First-principles data

## Al₂S₃ (I4₁md), on the lattice of Al2Se3
r2SCAN meta-GGA results
bulk modulus: 22 GPa

## Ti5Cu3Ga2 (P3m1)
PET-OMat-S (machine-learned potential) results
shear modulus (Hill average): 18.27 GPa
Young's modulus (Hill average): 51.45 GPa
elastic constant C11: 97.51 GPa
elastic constant C12: 83.19 GPa
elastic constant C13: 80.85 GPa
elastic constant C33: 185.6 GPa

## Ca₃IrO₆ (Fm-3m)
GGA-PBEsol results
spin polarisation near the Fermi level: 4.12 %
largest spin moment on one atom: 0.674 μB

## MnFe₄Co₂Pd (I4/mmm)
GGA-PBEsol results
volume: 11.8 Å³ per atom

## BaSrZr2O6 (R3m), at 10 GPa
GGA-PBEsol results
remark: doubtful: the cell's symmetry or starting geometry may have kept it from a lower structure
theoretical smallest direct gap: 3.347 eV

## Ti₂NbSb (Ama2), -2.25% biaxial strain in the (001) plane
GGA-PBEsol results
theoretical band gap: 0.00 eV

## PbNiPt₂O₆ (Cmmm)
PBEsol+SOC results
density of states within about 0.2 eV of the Fermi level: 0.511 states/eV per atom

## Li₄MnPd₅ (P4/mmm)
r2SCAN meta-GGA results
remark: not the ground state
volume: 13.4 Å³ per atom